Simulation summary

Within r²SCAN+rVV10, I_Te (site 2 of 4) in HfTiTe₄ [P3̄m1] (substitution level 1/24) is found to have an electronic density of states near the Fermi level (within about 0.4 eV) of 0.425 states/eV per atom. Within BLYP, neutral Va_Hf (site 1 of 2) in Hf₄AlC₂Te [P6̄m2] (supercell of 32 atoms) is found to have an electronic density of states near the Fermi level (within about 0.4 eV) of 0.329 states/eV per atom. Neutral Va_Ba in BaSr₂Ca₄ [P3m1] (supercell of 28 atoms) was studied in PBEsol, where its electronic density of states near the Fermi level (within about 0.4 eV) equals 1.446 states/eV per atom. A neutral Pt vacancy (8-fold site) in MgTi2Pt2CuZn2 [P-4m2] (32-atom cell) was studied in PBEsol, where its electronic density of states near the Fermi level (within about 0.4 eV) equals 0.590 states/eV per atom. Within SCAN+rVV10, Au substituting for Pt in a sheet of PtPdTe3S (1 in 4) is found to have an electronic density of states near the Fermi level (within about 0.4 eV) of 0.432 states/eV per atom. NiCr₂Te₄ [I4₁/amd] was studied in r2SCAN (remark: doubtful), where its electronic density of states near the Fermi level (within about 0.4 eV) equals 0.587 states/eV per atom, its spin polarization P close to the Fermi level equals 42.52 % and its maximum atom-resolved spin moment equals 3.220 Bohr magnetons. Si_Ge (site 2 of 3) in Sn₂Ge₃ [C2/m] (substitution level 1/18) was studied in AM05, where its electronic density of states near the Fermi level (within about 0.4 eV) equals 0.125 states/eV per atom. Within GAM, CaYZn₄ [Immm] is found to have an electronic density of states near the Fermi level (within about 0.4 eV) of 0.692 states/eV per atom. Within HISS, In₃Te [R3̄m] is found to have an electronic density of states near the Fermi level (within about 0.4 eV) of 0.361 states/eV per atom. Within HSE06, Al substituting for Zn in BaMgZn2Ga2 [P-3m1] (1 in 18) is found to have an electronic density of states near the Fermi level (within about 0.4 eV) of 0.385 states/eV per atom. In_Si in Mn₂Ni₃Si [P6₃/mmc] (substitution level 1/6) was studied in HSE06, where its electronic density of states near the Fermi level (within about 0.4 eV) equals 0.331 states/eV per atom, its spin polarization P close to the Fermi level equals -1.20 %, its M_tot per cell equals 56.2 Bohr magnetons and its maximum atom-resolved spin moment equals 4.259 Bohr magnetons. Rh_Ru in modified-fluorite ruthenia (substitution level 1/8) was studied in r2SCAN, where its electronic density of states near the Fermi level (within about 0.4 eV) equals 0.464 states/eV per atom. Within rev-vdW-DF2, Sb₂AsTeSe [C2/m] is found to have an electronic density of states near the Fermi level (within about 0.4 eV) of 0.245 states/eV per atom and an energy relative to the composition-weighted average of Sb₂AsTe₂ and Sb₂AsSe₂ in their C2/m forms of 11.48 meV/atom. Ca8BiSb5 [I-4] was studied in TASK, where its electronic density of states near the Fermi level (within about 0.4 eV) equals 0.565 states/eV per atom. Within SOGGA, Mg2Rh2Al [P4/mbm] is found to have an electronic density of states near the Fermi level (within about 0.4 eV) of 0.270 states/eV per atom. Zn substituting for Ge (9-fold site) in Y5Ge3 [Fmmm] (1 in 12) was studied in HSE06, where its electronic density of states near the Fermi level (within about 0.4 eV) equals 0.673 states/eV per atom.